[HSE06-D3(BJ)//r²SCAN+rVV10] α-cristobalite SiO2(101) with 4.9 single silanols per nm², reaction O-SiH(NMe2)2* + OH → O-Si(NMe2)2(OH)* + H (ligand's substitution by a radical; following O-H* + SiH(NMe2)3 → O-SiH(NMe2)2* + HNMe2; the grafted Si is bonded to one O of the surface), 1.63 nm² cell (remark: not checked against measurements; a higher saddle may lie on the way; depends on whether the radical takes a hydrogen bond; the surface has already gained unpaired spins): activation energy from the adsorbed state = -0.03 eV
[PBE0-D3(BJ)//ωB97X-D3(BJ)] vapor-phase C5F10O splitting into neutral (CF3)2CFCO and CF3 fragments, parent molecule: perfluoro(3-methyl-2-butanone) (remark: not checked against measurements): BDE at 0 K = 3.27 eV
[r²SCAN+rVV10] bare (0001) face of ruthenium, reaction Ru(chd)(CO)3 → C9H7O3Ru* + H* (by C-H scission; Ru(chd)(CO)3 = tricarbonyl(1,3-cyclohexadiene)ruthenium) at a full inhibitor layer of trimethoxy(propyl)silane (bound by Si(nPr)(OMe)3 → SiC6H15O3* + ½ H2; 1.9 per nm²), slab cell with a surface area of 1.57 nm² (remark: not checked against measurements; an unconfirmed saddle; the inhibitors move aside, over an unknown barrier): E_TS relative to the separated reactants = 0.81 eV, activation barrier from the adsorbed state = 1.51 eV, inhibitor-induced shift in transition-state energy (inhibited minus uninhibited surface, each at its best site) = 3.79 eV
[transition-state theory on HSE06-D3(BJ)//r²SCAN+rVV10] clean Si(001)-(2×1) under −1.5% biaxial strain, reaction P (second layer) + Si (top layer) → P (top layer) + Si (second layer) (direct exchange between the top two layers; the two bonded atoms swap places directly, with no adatom or vacancy to help), lateral cell area of 2.29 nm² (remark: not checked against measurements; a higher saddle may lie on the way; its electronic state is in doubt): log10 of the rate constant in s⁻¹ at 400 °C = 2.5, log10 of the rate constant in s⁻¹ at 600 °C = 4.9, log10 of the rate constant in s⁻¹ at 800 °C = 6.5, log10 of the rate constant in s⁻¹ at 1000 °C = 7.6
[RPBE on rescaled PBEsol geometries] nickel disilicide, (553)-oriented surface, fluorite structure, unreconstructed, terrace ending in a whole Si-Ni-Si layer, vicinal to (111), second lowest-energy edge termination in PBEsol at midway chemical potentials, whose least coordinated atom is Ni with 4 neighbours, with 1 fewer Si atom per period than the crystal and its terraces would have (remark: not checked against measurements): surface energy per unit area (chemical potentials midway between the pure elements' limits) = 1.02 J/m^2
[scalar-relativistic r²SCAN] an isolated pair of neutral Ti and Tc atoms, lowest electronic state found, the interaction energy over the bare nuclei's repulsion (remark: not checked against measurements; r2SCAN's free Ti atom has a configuration that isn't the lowest in CCSD(T); r2SCAN's free Tc atom has a configuration that isn't the lowest in CCSD(T)): screening function at an interatomic distance of 1.5 Å = 5.38e-05, screening function at an interatomic distance of 1.6 Å = -0.000252, screening function at an interatomic distance of 1.8 Å = -0.000485
[r²SCAN+rVV10] β-phase Si3N4 (0001) facet with areal densities [Si-H] = 6.0 nm⁻² and [NH] = 6.0 nm⁻², reaction Si-H* + HfCl4 → Si-HfCl3* + HCl, slab cell with a surface area of 1.50 nm²: d_TS(H–Cl) of the bond formed in the reaction = 1.45 Å, d_TS(Hf–Si) of the bond formed in the reaction = 2.77 Å, d_TS(Si–H) of the bond cleaved in the reaction = 1.97 Å, lower bound on ν_imag of the transition state = 135 cm-1
[scalar-relativistic r²SCAN] isolated system of one neutral potassium atom and one neutral iodine atom, most stable electronic state found: HOMO eigenvalue at an interatomic distance of 0.6 Å = -3.69 eV, HOMO eigenvalue at an interatomic distance of 0.7 Å = -3.36 eV, HOMO eigenvalue at an interatomic distance of 0.8 Å = -3.83 eV, HOMO eigenvalue at an interatomic distance of 0.9 Å = -4.64 eV, HOMO eigenvalue at an interatomic distance of 1 Å = -3.28 eV, HOMO eigenvalue at an interatomic distance of 1.1 Å = -2.33 eV
[hybrid DFT (HSE06)] cubic diamond (carbon), interstitial Cu atom (Cu_i), μ_i = μ_i(pure element) for every species (remark: a lower state may be missing; not checked against measurements): E_form (E_F at midgap) = 17.09 eV, most stable charge state with the Fermi level at midgap = 1 e, formation energy E_f of the defect with charge +1 for a Fermi level at the top of the valence band = 14.44 eV, formation energy E_f of the defect with charge 0 for a Fermi level at the top of the valence band = 17.72 eV, formation energy E_f of the defect with charge -2 for a Fermi level at the top of the valence band = 26.33 eV
[r²SCAN+rVV10//rev-vdW-DF2] SiHBr/Mo(110) (remark: the same calculation in rev-vdW-DF2 missed its lab check; some starts fell apart, so it may be short-lived): energy of formation from SiH4(g), HBr(g) and H2(g) = -2.94 eV
[r²SCAN with HSE06 band edges] tetragonal hafnium dioxide, substitutional C impurity at the O site (C_O) (remark: an unsure finite-size correction; the host's gap may be too narrow): transition level (6+/2−) above E_v = 3.28 eV, transition level (6+/2−) below E_c = 3.08 eV
[ωB97M-V//ωB97X-D3(BJ)] the gas-phase dissociative electron attachment e⁻ + CH2CN → CH2C⁻ + N, parent molecule: cyanomethyl radical (remark: not checked against measurements): thermochemical threshold at 0 K = 5.95 eV
[hybrid DFT (HSE06)] α-Al2O3 in R-3c, Rh on Al's site, net spin 2 μB at charge -2 and 1 μB at charge -3 (remark: one charge is never the lowest (negative U); one vibration describes it poorly; from an extrapolated curve; such values missed their lab check): HR factor, q = -3, starting at the q = -2 geometry = 45
[B2GP-PLYP-D3(BJ)//ωB97X-D3(BJ)] gaseous ZnH(NHtBu), name: (tert-butylamido)hydridozinc (remark: not checked against measurements; the ion is at best metastable): EA_adiab = -0.36 eV, vertical detachment energy of the anion = 0.44 eV
[r²SCAN+rVV10] SiMe3(NMe2) adsorbed on bare rutile SnO2(110), coverage 0.78 per nm², reacted: its Si on 1 O, rearranged, and in the adsorbate 1 Si-C bond opened and 1 C-N bond formed (remark: not checked against measurements; electrons probably enter the slab's conduction band, so it's sensitive to the cell and method; depends on the slab's thickness; other products may be lower): adsorption energy with surface reaction, referenced to the gas-phase molecule (exothermic negative) = -2.63 eV
[PBE0-D3(BJ)] gaseous [Sb(OiPr)3]2: dipole moment = 0.03 D, highest occupied molecular orbital (HOMO) energy = -6.94 eV, calculated E_gap (HOMO-LUMO) = 6.50 eV, ZPE = 1548.0 kJ/mol, standard molar entropy at 298 K = 938 J/(mol K), harmonic ν̃ of the most intense IR band = 1147 cm-1
[DFT (r2SCAN)] w-GaN:Dy with Dy at 16.7% of cation sites, unstressed, disorder represented by a single Ga40Dy8N48 quasirandom cell (remark: the same calculation in HSE06 missed its lab check; 4f levels left out): calculated energy band gap (counting any defect levels) = 2.32 eV
[LAK on r²SCAN geometries] amorphous In-Ga-Zn oxide (In:Ga:Zn = 1:3:6), Zn atom (bonded to 4 O; 3.36 Å from the defect) at an O vacancy holding two H (charge 0; as two H on metals; the missing O was bonded to 1 Ga and 3 Zn; nearest metals Zn at 2.0 Å, Zn at 2.1 Å, Ga at 2.6 Å, Zn at 2.8 Å and Zn at 3.3 Å) (remark: such values missed their lab check; a learned potential made the glass): zinc-67 quadrupolar coupling C_Q = -42.8 MHz
[DFT (r2SCAN)] monoclinic (P21/c) ZrO2 with Gd on 12.5% and Ce on 6.25% of cation sites and compensating vacancies on 3.12% of O sites, unstressed, disorder represented by a single Zr26Gd4Ce2O62 quasirandom cell (remark: not checked against measurements): minimum pseudocubic lattice parameter = 5.241 Å, intermediate pseudocubic lattice constant = 5.248 Å, pseudocubic long-axis length = 5.412 Å
[RPBE on rescaled r²SCAN geometries] dinickel silicide in Pnma, No. 62, C bound to the Si vacancy, C–Ni coordination number 6, E_f(V_Si) included, reference states: diamond and elemental Si (remark: not checked against measurements): dissolution energy neglecting zero-point vibrations = 3.33 eV
[DD-RSH-CAM] Si2ON2 in Cmc21, vanadium (V, which isn't a vacancy) on Si's site (remark: less sure for a partly filled d or f shell; the carriers may be the host's own; a charge may not be stable; the host's gap may be too wide; this method missed its lab check): double acceptor level (1−/2−) above E_v = 7.24 eV, double acceptor level (1−/2−) below E_c = 0.86 eV
[scalar-relativistic r²SCAN] an isolated pair of neutral Sb and I atoms, lowest electronic state found: HOMO eigenvalue at an interatomic distance of 1.4 Å = -3.80 eV, HOMO eigenvalue at an interatomic distance of 1.5 Å = -3.91 eV, HOMO eigenvalue at an interatomic distance of 1.6 Å = -4.01 eV, HOMO eigenvalue at an interatomic distance of 1.8 Å = -4.25 eV, HOMO eigenvalue at an interatomic distance of 2 Å = -4.52 eV, HOMO eigenvalue at an interatomic distance of 2.2 Å = -4.82 eV
[PBEsol on HSE06 geometries] 4H-SiC in P63mc, interstitial F next to interstitial O, 4H polytype, charge 0, spin 1/2, about Cs symmetry, nucleus: Si with 4 C at 1.85 to 1.89 Å, 1.85 Å from the atom with the most spin, mean of 2 alike (remark: this charge is never the stable one; the isotropic part lacks core polarization): ²⁹Si a_iso = 5.14 MHz, anisotropic part b of the silicon-29 hyperfine interaction (where A∥ = a + 2b) = -0.95 MHz
[optB86b-vdW on r²SCAN geometries] CuAl2 in I4/mcm, Fe on Al's site (remark: not checked against measurements): solution energy of Fe relative to bulk Fe and bulk Al = 0.93 eV
[RPBE] 3-atom platinum cluster on the (111) surface of platinum, most stable configuration found, no reaction with the surface (remark: the same calculation in r2SCAN+rVV10 missed its lab check): energy gain per atom on clustering of isolated adatoms (positive if clustering is favorable) = 0.28 eV, energy to remove one atom from the cluster as an isolated adatom = 0.60 eV, ΔE per atom relative to bulk metal = 0.68 eV, cohesive energy per atom of the adsorbed cluster, including its bonding to the surface, vs. free atoms (positive = bound) = 4.15 eV
[harmonic transition-state theory on r²SCAN+rVV10//rev-vdW-DF2] reaction SiCl3CH3* → SiCl2CH3* + Cl* on Si-terminated ZrSi2(021) (axes c < a < b) (remark: the same calculation in rev-vdW-DF2 missed its lab check on barriers; DFT didn't follow the whole path): log₁₀ of the forward rate constant k_f (s⁻¹) at 200 °C = 8.1, log₁₀ of the forward rate constant k_f (s⁻¹) at 300 °C = 8.7, log₁₀ of the forward rate constant k_f (s⁻¹) at 400 °C = 9.2, base-10 logarithm of the per-site reverse rate constant in s⁻¹ at 300 °C and unit coverages = -5.1, log10 γ at 300 °C, γ = reaction probability per gas-surface collision = -4.1
[harmonic transition-state theory on r²SCAN+rVV10//rev-vdW-DF2] reaction Ir(MeCp)(chd)* → Ir(cyclo[C(CH2)CHCHCHCH])(chd)* + H* on Ir(111) precovered with 5.0 O per nm², 1.61 nm² cell, chd: 1,3-cyclohexadiene (remark: the same calculation in rev-vdW-DF2 missed its lab check on clean surfaces' barriers; any barrier to entering the layer is left out; may be too fast, as any rise to the separated fragments isn't counted): log10 of the reactive uptake coefficient at 300 °C, excluding site blocking by the layer = 0.0
[r²SCAN-D4//ωB97X-D3(BJ)] gas-phase dissociation AsH2(iPr) → AsH2 + iPr (remark: not checked against measurements): BDE at 0 K = 2.20 eV
[r²SCAN+rVV10] tetragonal (P42/nmc) Hf0.5Zr0.5O2 with Al on 12.5% of the cation sites and compensating vacancies on 3.12% of the O sites, clamped to the polar phase's (111) plane at 0% biaxial strain, in its own lowest orientation, one quasi-random Hf14Zr14Al4O62 cell (remark: the tetragonal cell is distorted, and is tetragonal only on average): average Bader charge of Al = 2.58 e, average Bader charge of Hf = 2.73 e, average Bader charge of Zr = 2.69 e, average Bader charge of O = -1.39 e
[DFT-LDA] t-phase ZrO2 (P42/nmc) with 3.12% Ba (cation-site basis) and 1.56% compensating O vacancies (O-site basis), coherent with the (111) plane of the polar phase at -2% biaxial strain, in its own most stable orientation, one SQS supercell (Zr31BaO63) (remark: the same calculation in r2SCAN+rVV10 missed its lab check; the tetragonal cell is distorted, and is tetragonal only on average): relative energy (polar Pca2_1 film = 0) = -15.1 meV per formula unit
[LAK on r²SCAN geometries] amorphous InGaZnO4 of low density (4.75 g/cm³), O atom (neighbours Zn at 1.91 Å (which has 3 O), In at 2.10 Å (5 O), In at 2.10 Å (4 O); 2.87 Å from the defect) at an O vacancy (charge 0; the missing O was bonded to 2 In, 1 Ga and 1 Zn; nearest metals Zn at 1.8 Å, Ga at 1.9 Å, In at 2.6 Å, In at 2.6 Å and Ga at 3.3 Å) (remark: such values missed their lab check; a learned potential made the glass): C_Q (e²qQ/h) of ¹⁷O = 5.47 MHz, asymmetry η_Q of the quadrupole coupling tensor = 0.37
[CCSD(T)//ωB97X-D3(BJ)] gaseous PtF4, name: platinum tetrafluoride (remark: not checked against measurements): IE_ad = 12.70 eV, EA (vertical) = 5.09 eV, EA_adiab = 5.37 eV, vertical detachment energy of the anion = 5.60 eV